Calculated properties

InAl2P3 in P3m1, No. 156, Zn atom occupying an Al lattice site (Zn(Al)) (site 4 of 4), 1 out of 16 / DFT-r2SCAN / lattice parameter along the a axis 3.952 Å / lattice parameter c 19.66 Å / average of the 4 shortest interatomic distances from the doping site 2.386 Å / atomic volume change ΔΩ/Ω_0 -0.219 %
AgGaP2Se6 in P-31c, No. 163, Ge atom occupying a Ga lattice site (Ge(Ga)), 1 out of 4 / r²SCAN+D3(BJ) / lattice parameter along the a axis 6.379 Å / lattice parameter c 13.32 Å / average of the 6 shortest interatomic distances from the doping site 2.706 Å / atomic volume change ΔΩ/Ω_0 0.125 %
Ni2Cu3 in C2/m, No. 12 / DFT-r2SCAN / lattice parameter along the a axis 4.316 Å / b-axis length 12.53 Å / lattice parameter c 2.493 Å / mass per unit volume 9.298 g/cm³ / average distance from each atom to its closest neighbor 2.462 Å / mean Ni–neighbor distance (12 nearest neighbors) 2.486 Å
SrThBr6 in Pmma / r²SCAN+D3(BJ) / lattice parameter along the a axis 9.228 Å / b-axis length 4.388 Å / lattice parameter c 11.85 Å / mass per unit volume 5.532 g/cm³ / average distance from each atom to its closest neighbor 3.047 Å / mean layer spacing 11.85 Å
K2Ag2ZrTe4 in C222, No. 21, La atom occupying a Zr lattice site (La(Zr)), 1 out of 4 / DFT-r2SCAN / lattice parameter along the a axis 6.535 Å / b-axis length 14.60 Å / lattice parameter c 6.544 Å / average of the 4 shortest interatomic distances from the doping site 3.037 Å / atomic volume change ΔΩ/Ω_0 1.300 %
Ti3SiGe2 in P63/mmc, No. 194, Nb atom occupying a Ti lattice site (Nb(Ti)) (next to 6 Ge), 1 out of 18 / DFT-r2SCAN / lattice parameter along the a axis 3.581 Å / lattice parameter c 18.63 Å / average of the 6 shortest interatomic distances from the doping site 2.611 Å / atomic volume change ΔΩ/Ω_0 0.277 %
Ag2ZnAsS4 in I-4, No. 82 / DFT-r2SCAN / lattice parameter along the a axis 5.781 Å / lattice parameter c 10.64 Å
Cu3GaAl2Se6 in C2, No. 5, S atom occupying a Se lattice site (S(Se)) (site 4 of 6), 1 out of 12 / DFT-r2SCAN / lattice parameter along the a axis 7.886 Å / b-axis length 11.01 Å / lattice parameter c 12.46 Å / average of the 4 shortest interatomic distances from the doping site 2.294 Å / atomic volume change ΔΩ/Ω_0 -1.326 %
PdP3 in Im-3, Se substituting for P, 1 in 24 / DFT-r2SCAN / lattice parameter along the a axis 8.220 Å / average of the 4 shortest interatomic distances from the doping site 2.459 Å / atomic volume change ΔΩ/Ω_0 1.466 %
MgZnSe2 in P3m1, No. 156, Sb atom occupying a Se lattice site (Sb(Se)) (next to 1 Mg and 3 Zn), 1 out of 18 / DFT-r2SCAN / lattice parameter along the a axis 4.108 Å / lattice parameter c 6.790 Å / average of the 4 shortest interatomic distances from the doping site 2.662 Å / atomic volume change ΔΩ/Ω_0 1.390 %
Ga2AlN3 in P31m, No. 157 / DFT-r2SCAN / lattice parameter along the a axis 5.466 Å / lattice parameter c 5.124 Å
Ba4Sn2Bi5 in P2/m / DFT-r2SCAN / lattice parameter along the a axis 8.274 Å / b-axis length 5.158 Å / lattice parameter c 9.914 Å / mass per unit volume 7.221 g/cm³ / average distance from each atom to its closest neighbor 3.261 Å / lattice angle β of the conventional cell 95.37 deg